[PET-MAD-S 1.6 (machine-learned potential)] L12 NbRu3 [Pm-3m]: volume = 14.5 Å³ per atom
[revTPSS] Ga3AlN4 [R3m], neutral Ga vacancy (site 2 of 3), 32-atom cell, from the pure elements (remark: doubtful: it includes the strain energy of another functional's geometry): formation energy = 6.94 eV
[HSE06+D3] Br1 Ca1 O1 [C2/m], two-dimensional structure, 3L: calculated band gap = 4.83 eV
[r²SCAN] (11-20)-oriented C1 Hf2 Sb1 surface [R-3m], 6.8 Å slab: mean distance to the nearest neighbour = 2.393 Å, distance between the film's outermost nuclei = 5.755 Å, shortest distance between two atoms = 2.158 Å
[r²SCAN] Ga5 Y1 Zn1 [P4/mmm], neutral Y interstitial, periodic cell with 28 atoms: largest shift of a host atom = 0.889 Å
[PET-OMat-S (machine-learned potential)] Ga1 Ni2 Sc4 Zn1 [R-3m] (remark: without LO-TO splitting): highest zone-center phonon frequency = 233 cm⁻¹
[LDA] Al1 P3, film with its surfaces parallel to the (10-11) planes, around 10 angstroms thick, outermost aluminum swapped out for gallium (remark: doubtful): work function = 4.79 eV
[mBEEF] Ga2 Nb2 Ti1 [P4/mbm]: calculated band gap = 0.00 eV
[LDA] (110)-oriented ordered NiGa0.8Al0.2 surface [P4/mmm], 4.1 Å slab (remark: doubtful: it includes the strain energy of another functional's geometry): surface energy = 1.64 J/m²
[GGA-PBEsol] phi-AgIn2: density of states within about 0.4 eV of the Fermi level = 0.385 states/eV per atom
[rVV10] WMoSSe3 [P21/m], sheet, 4 layers (remark: doubtful): mean electron effective mass = 1.14 electron masses
[HSE] (100)-oriented Cu13 Pt2 surface [P-1], 10.6 Å slab: calculated band gap = 0.00 eV